Computed values

TaSi2 (tantalum disilicide) in Cmcm, orthorhombic was studied in MS-PBEl, where its density of states within about 0.2 eV of the Fermi level equals 0.397 states/eV per atom.

tungsten rhodium oxide (WRhO4) in Cmmm, orthorhombic was studied in DFT (r2SCAN), where its volume equals 11 Å³/atom.

Within hybrid DFT (HSE06), OsB (osmium monoboride) in I41md, tetragonal is found to have a density of states within about 0.2 eV of the Fermi level of 0.389 states/eV per atom and a mean Fermi velocity of 5.181 10⁵ m/s.

Pb4AsSbBr2 in P2/m, monoclinic was studied in PET-OMat-S (machine-learned potential), where its volume equals 33 Å³/atom.

Within vdW-DF2, ordered Sn1.5Si0.5Pb3 in R3m, rhombohedral is found to have a calculated band gap of 0.0 eV.

Within EAM (force field), Ta3Pd2 intermetallic in I4/mmm, tetragonal (+2% biaxial strain in the (001) plane) is found to have a lowest optical phonon at the zone centre (negative if imaginary) of 87.28 cm⁻¹.

Pt4Sn in I4/m was studied in RPA@r²SCAN, where its formation energy equals -0.3 eV/atom.

SrAuSi in P-6m2 was studied in DFT (LDA), where its formation energy equals -0.7 eV/atom.